Computed values

PET-OMat-S (machine-learned potential) predicts that NiCu₃ (space group Cmmm) has a total-energy difference E − E_I4/mmm of -2.07 meV atom⁻¹.